Calculated properties

According to r2SCAN+rVV10, CuAuSn2Se4 in Fmm2, No. 42 has a nearest neighbours (Cu–Se) of 2.41 Å, a nearest neighbours (Au–Se) of 2.43 Å and a nearest neighbours (Sn–Se) of 2.73 Å.
At the r2SCAN+rVV10 level, C19H14N2O2 in P-1, No. 2 shows a mean Bader charge (C) of 0.19 e, a mean Bader charge (H) of 0.08 e, a mean Bader charge (O) of -1.21 e and a mean Bader charge (N) of -1.19 e.
According to r2SCAN+rVV10, C32H36FeN4 in P-1 has an effective density of valence states at 300 K of 9.1e+20 per cm³, a distance to the next valence band of its spin of 0.01 eV and a distance to the valence top of the other spin of 0.70 eV.
At the r2SCAN+U+rVV10 level, Tl2VIBr5 in Imm2, No. 44 shows an electron mass (along a) of 0.92 m_e and an electron mass (along b) of 1.9 m_e.
According to r2SCAN, Zr5RhCu4 in P4/mmm, No. 123 has a mean Bader charge (Zr) of 1.33 e, a mean Bader charge (Rh) of -1.65 e and a mean Bader charge (Cu) of -1.25 e.
At the r2SCAN level, ZrCo3Si2 in P6/mmm, No. 191 (remark: metallic, and in good metals electrons carry most of the heat) shows a bulk over shear modulus of 1.52, a longitudinal sound speed of 7.60 km/s, a transverse sound speed of 4.50 km/s, a mean sound speed of 4.98 km/s, a Debye temperature of 638 K and a minimum lattice thermal conductivity of 1.7 W/(m K).
According to r2SCAN, Zr2VPd4As4 in Pm, No. 6 has an elastic constant (C44) of 57.0 GPa, an elastic constant (C55) of 49.8 GPa, an elastic constant (C66) of 61.9 GPa, an elastic constant (C15) of 8.0 GPa, an elastic constant (C25) of -4.8 GPa and an elastic constant (C35) of 6.9 GPa.
According to r2SCAN, lanthanum aluminate in P-1, No. 2 has a mean electron effective mass of 1.00 m_e.
At the r2SCAN level, NiIrCu2 in C2/m, No. 12 shows a mean Bader charge (Ni) of 0.11 e, a mean Bader charge (Ir) of -0.48 e and a mean Bader charge (Cu) of 0.19 e.
According to r2SCAN+rVV10, La2PS in Pmmn, No. 59 has an interband ε2 (3 eV) of 5.2 and an interband ε2 (5 eV) of 6.8.
According to r2SCAN, Ba2PdPtIn4 in Amm2, No. 38 has an electrons per atom (filled shells, In 5s) of 1.3, a band centre from the Fermi level (filled shells, In 5s) of -5.50 eV, an electrons per atom (filled shells, In 5p) of 2.3 and a band centre from the Fermi level (filled shells, In 5p) of -2.59 eV.
According to r2SCAN+rVV10, CsHoSnCl6 in P312, No. 149 has a hole mass (in the ab plane) of 7.0 m_e and a hole mass (along c) of 33 m_e.
According to GW (G0W0@r2SCAN), YBO2Te in Cmc2_1, No. 36 has a calculated band gap of 2.95 eV.
According to r2SCAN, YAlB4 in Cmmm, No. 65 has a plasma frequency of 4.26 eV, a rms Fermi velocity of 7.93 ×10⁵ m/s, a resistivity times mean free path of 22.8 ×10⁻¹⁶ Ω m², a lowest plasma frequency of 3.05 eV, a highest plasma frequency of 5.77 eV and a resistivity times mean free path along best axis of 13.1 ×10⁻¹⁶ Ω m².
At the r2SCAN level, LiCuSnO4 in C2/m, No. 12 shows a mean electron effective mass of 9.10 m_e.
At the r2SCAN+rVV10 level, BaGdAgTe2Se in Cmcm shows a distance to the next valence band of its spin of 0.01 eV.
According to r2SCAN, TiZn5 in Cmmm, No. 65 has a nearest neighbours (Zn–Zn) of 2.57 Å and a nearest neighbours (Ti–Zn) of 2.69 Å.
At the HSE06 level, MgCr3O9 in Cc, No. 9 shows a sizes of the largest moments within atomic spheres (Cr) of 0.73 μB.
At the r2SCAN+U+rVV10 level, MnNbCl6 in C2/c, No. 15 shows a net magnetic moment of 0.50 μB/atom.
At the r2SCAN level, AgHg6F12 in R-3, No. 148 shows a unscreened plasma energy of free electrons of 2.40 eV, a lowest plasmon of 1.41 eV, a width of clear window above plasmon of 2.99 eV, a sunlight absorbed by an opaque piece of 76 %, a daylight through a 10 nm film of 96 % and a width of hyperbolic range of 0.00 eV.
According to r2SCAN, ScAu2Zn in Fm-3m, No. 225 has a formation energy of -0.64 eV/atom.
According to r2SCAN, La3Pt2Si4 in C2/m, No. 12 has a states at Fermi level with spin-orbit coupling of 0.46 per eV per atom and a cohesive energy with spin-orbit coupling of 5.62 eV/atom.
At the r2SCAN level, K2Pd3S4 in Fddd shows an electron mass (along b) of 0.81 m_e, an electron mass (along c) of 0.96 m_e and an electron mass (along a) of 1.9 m_e.
According to r2SCAN+rVV10, C7H9NO2 in P-1, No. 2 has a mean Bader charge (C) of 0.29 e, a mean Bader charge (H) of 0.19 e, a mean Bader charge (O) of -1.19 e and a mean Bader charge (N) of -1.34 e.
According to r2SCAN+rVV10, EuNb6Cl18 in R-3, No. 148 has a nearest neighbours (Nb–Cl) of 2.43 Å and a nearest neighbours (Eu–Cl) of 2.78 Å.
According to r2SCAN, MgPd5Au2 in Pbam, No. 55 has a formation energy of -0.32 eV/atom.
According to r2SCAN shifted to the HSE06 gap, NASICON-type sodium zirconium arsenate has an onset of direct absorption at 1 per μm of 6.45 eV, a calculated onset above band gap of 0.48 eV, an onset of direct absorption at 10 per μm of 6.85 eV, a direct absorption at 589 nm of 0.00 per μm and an efficiency of an ideal solar cell 0.5 μm thick by direct absorption of 0.0 %.
According to r2SCAN, HfAgAu2 in Pmmn, No. 59 has an absorption of a small sphere in water (400 to 700 nm) of 21 μm²/μm³ and an absorption of a small sphere in water (700 to 1350 nm) of 5.5 μm²/μm³.
According to r2SCAN, Y2MnCo2 in Immm, No. 71 has an electrons per atom (filled shells, Y 4d) of 2.2, a band centre from the Fermi level (filled shells, Y 4d) of -1.91 eV, an electrons per atom (filled shells, Mn 3d) of 5.6, a band centre from the Fermi level (filled shells, Mn 3d) of -2.54 eV, an electrons per atom (filled shells, Co 3d) of 7.9 and a band centre from the Fermi level (filled shells, Co 3d) of -1.79 eV.
According to r2SCAN+U+rVV10, FrFe2Br8 in C2/m, No. 12 has a formation energy of -0.78 eV/atom.
According to r2SCAN+rVV10, Cs2Rb3KH6 in C2/m, No. 12 has a volume of 27.3 Å³/atom.
According to r2SCAN+U, Ca2AlTiO5 in Cc, No. 9 has an elastic constant (C44) of 78.1 GPa, an elastic constant (C55) of 65.8 GPa, an elastic constant (C66) of 55.3 GPa, an elastic constant (C15) of -6.7 GPa, an elastic constant (C25) of -17.0 GPa and an elastic constant (C35) of -9.0 GPa.